a short-circuited Ru(0001)/HfO₂(111)/Ru(0001) capacitor with a polar Pca2_1 film (6 cation planes thick, hcp Ru strained to fit the film, abrupt single-domain model, polarization counted from cubic fluorite, with 1/2 H added for each outermost cation at its top interface, polarized toward the top interface) was studied in LDA on r2SCAN+rVV10 geometries (remark: not checked against measurements; includes any change in the interface's reconstruction), where its energy change from the stoichiometric interface (relative to H2 at 0 K, uncorrected) equals -0.73 eV per H added.